DFT results

| formula | space group | functional | B (HSE06) [GPa] | HSE06 shear modulus G [GPa] | Young's modulus calculated with HSE06 [GPa] |
|---|---|---|---|---|---|
| cobalt monoboride | Pnma | DFT-HSE06 | 344 | 178 | 455 |
| IrSi3As3 | Cm | DFT-HSE06 | 128 | 86 | 211 |